{"formula": "a-In-Ga-O (In:Ga = 1:2) containing an H_i defect", "case": "structure 4, 180 atoms per cell", "xc": "DD-PBE0", "remark": "a learned potential made the glass; not checked against measurements", "transition level below conduction band (+1/-1, between each charge's most stable site, counting only the hydride at -1) [eV]": -0.37, "transition level below conduction band (+1/-1, between each charge's most stable site) [eV]": -0.13}
{"formula": "peroxide defect formed by hole self-trapping (charge state +2) in amorphous In-Ga-Zn-O (In:Ga:Zn = 3:2:1)", "case": "on atoms within a few Å of an O site at the top of the valence band, originally bonded to Ga at 1.96 Å, Zn at 1.97 Å, Zn at 2.04 Å, In at 2.32 Å", "xc": "DD-PBE0", "remark": "a learned potential made the glass; not checked against measurements, and a related check on crystals missed; one site in one model", "transition level below conduction band (+2/0) [eV]": 1.76, "transition level above valence band (+2/0) [eV]": 1.59}
{"formula": "single O2 molecule in an interstitial position in amorphous InGaZnO4 cooled from the melt at 3 K/ps", "case": "in the configuration beside a void that for defect charge 0 is triplet-state O2, one oxygen atom having a 2.43 Å bond to zinc and the other no bond to a metal", "xc": "r2SCAN meta-GGA", "remark": "a learned potential made the glass; not checked against measurements, and a related check on crystals missed; one site in one model", "transition level below conduction band (-1/-2) [eV]": 0.43}
{"formula": "fluorine substituting for oxygen in amorphous indium gallium zinc oxide (In:Ga:Zn = 1:3:6)", "case": "on O site, pre-defect bond distances to Ga/Zn/In = 1.83/2.04/2.13 Å", "xc": "r2SCAN meta-GGA", "remark": "a learned potential made the glass; not checked against measurements; one site in one model; in a larger cell the conduction band may take its electrons", "transition level below conduction band (+1/-1) [eV]": -0.66}
{"formula": "nitrogen incorporated in place of oxygen in an amorphous In-Zn-O network (In-to-Zn ratio of 2 to 1)", "case": "O site originally coordinated by three In at 2.09, 2.22 and 2.25 Å and one Zn at 2.47 Å", "xc": "HSE06 (relaxed in HSE06)", "remark": "a learned potential made the glass; not checked against measurements, and a related check on crystals missed; the RPA puts such levels lower in energy; one site in one model; includes a lasting rearrangement of the glass", "transition level below conduction band (+1/-1) [eV]": -0.03}
{"formula": "O interstitial in amorphous In-Ga-Zn-O (In:Ga:Zn = 1:4:1)", "case": "at a site where it rests at charge 0 as a peroxide ion, with O bonded to Ga at 1.84 Å, Zn at 2.04 Å, and O bonded to In at 2.22 Å, Ga at 2.28 Å", "xc": "HSE06 hybrid DFT", "remark": "a learned potential made the glass; not checked against measurements, and a related check on crystals missed; a single hole may be bound too weakly; one site in one model; includes a lasting rearrangement of the glass; a lower form of another sort isn't counted", "transition level below conduction band (0/-1) [eV]": 1.01, "transition level below conduction band (-1/-2) [eV]": 2.13, "transition level above valence band (0/-1) [eV]": 1.75, "transition level above valence band (-1/-2) [eV]": 0.63}
{"formula": "molecular O2 trapped interstitially in an amorphous In/Ga/Zn oxide, In:Ga:Zn = 2:1:1", "case": "at a site beside a void where it rests at charge 0 as a triplet O2 molecule, with O bonded to In at 2.54 Å, In at 2.57 Å, and O bonded to no metal", "xc": "HSE06 (relaxed in HSE06)", "remark": "a learned potential made the glass; not checked against measurements, and a related check on crystals missed; one site in one model", "transition level below conduction band (0/-1) [eV]": 0.98}
{"formula": "H interstitial in amorphous In-Ga-Zn-O (In:Ga:Zn = 2:3:1)", "case": "structure 4, 174 atoms per cell", "xc": "DD-PBE0", "remark": "a learned potential made the glass; not checked against measurements", "transition level below conduction band (+1/-1, between each charge's most stable site, counting only the hydride at -1) [eV]": -0.49, "transition level below conduction band (+1/-1, between each charge's most stable site) [eV]": -0.16}